Simulation summary

1. InGaZnO$_4$ (amorphous), In atom (neighbours O at 2.12, 2.12, 2.13, 2.14 and 2.22 Å; nearest metal Zn at 3.12 Å; 5.06 Å from the defect) at an O vacancy holding one H (charge 0; as H on metal; the missing O was bonded to 2 In, 1 Ga and 1 Zn; nearest metals In at 1.9 Å, In at 2.1 Å, Zn at 2.2 Å, Ga at 3.3 Å and Ga at 3.4 Å): LAK on r2SCAN geometries (remark: a learned potential made the glass; it may ionize in a larger cell; this form is never the stable one in HSE06) N$_s$↑ − N$_s$↓ in the atom's PAW sphere 0.003 electrons, p-projected spin density integrated over the atomic PAW sphere 0.000 electrons, d spin density integrated over the atom's PAW sphere 0.000 electrons